Calculated properties

When the etch step Cl2(g) → 2 Cl (near the surface, with no covalent bond to it), with none of the surface's bonds parted (the first reaction of Cl2 near the C-C dimer bond of (*C)2(*CH)CH) on diamond(100)-(2×1) surface whose dimer atoms each carry one H (simulation cell with a 1.01 nm² cross-section parallel to the surface) is calculated with RPBE//r2SCAN+rVV10 (remark: not checked against measurements; its electronic state is in doubt), the reaction energy ΔE_r from the isolated reactants to the product is 1.47 eV.

When the etch step *TaBr2 + *Br → TaBr3(g) (the Ta is an adatom, and takes Br from the terrace) on Ta(110) with a terrace Br density of 3.3 per nm² (simulation cell with a 1.23 nm² cross-section parallel to the surface) is calculated with rev-vdW-DF2//r2SCAN+rVV10 (remark: not checked against measurements), the ΔE_reaction (product adsorbed, most stable form found) is 0.26 eV.

When the reaction SiH3CH3* → SiH2CH3* + H* on Si-terminated Mo3Si(110) precovered with 11.1 C per nm² (1.35 nm² cell) is calculated with rev-vdW-DF2 (remark: not checked against measurements; the surface itself rearranges; the layer rearranges into a lower form than its reference; an adsorbed state may be short-lived; it may split as it lands; the layer has a lower arrangement that the search missed; may include a further rebuilding of the surface), the energy of reaction with all species adsorbed separately is -0.67 eV.

We ran r2SCAN+rVV10 on the reaction Hf-O + H2S → Hf-SH + H-O of one molecule with one Hf-O bond in amorphous HfO2 (at one 2.08 Å bond picked for a low transition state and for a low product, with the attacked Hf bonded to 6 O, and the leaving O to 3 Hf at angles of 106° and 147° to the bond) (remark: this method missed its lab check on reaction energies; a learned potential made the glass; other bonds change too; the search is unsure in glasses with a metal; the attacked bond doesn't fully break) and found that its Δ_rE relative to the infinitely separated molecule and glass, negative if exoergic is 0.03 eV.

When the dissociation of adsorbed COOH into adsorbed COH and O on Ir(100) is calculated with optB88-vdW//rev-vdW-DF2 (remark: not checked against measurements), the energy of reaction with all species adsorbed separately is 0.28 eV.

When the reaction CHCHCCHCH2CHC* → CCHCH2CHCCHC* + H* on Pt(111) is calculated with rev-vdW-DF2 (remark: not checked against measurements), the energy of reaction with all species adsorbed separately is 0.22 eV.

We ran optB88-vdW//rev-vdW-DF2 on the reaction Hacac* → acac* + H* on Al/Cu-terminated η2-CuAl(001) (axes b < c < a) (Hacac: acetylacetone (enol), acac: acetylacetonate) (remark: not checked against measurements) and found that its energy of reaction with all species adsorbed separately is -0.28 eV.

When the reaction SiHCl* → SiCl* + H* (decomposition of an adsorbed fragment; the group's H moves to a surface Ge atom that is bonded to its site) bridging neighbouring atoms of two dimers in one row (Si and Si) on Si0.5Ge0.5(001)-(2×1) at the Si in-plane lattice parameter (ε = −2.0%), otherwise clean (cell cross-section 2.36 nm² parallel to the surface) is calculated with rev-vdW-DF2//r2SCAN+rVV10 (remark: not checked against measurements; one random arrangement of the alloy; the reference surface relaxed to a lower form), the reaction energy, E(products) − E(reactants) is 0.28 eV and the reaction energy to the product at the most stable site found is 0.00 eV.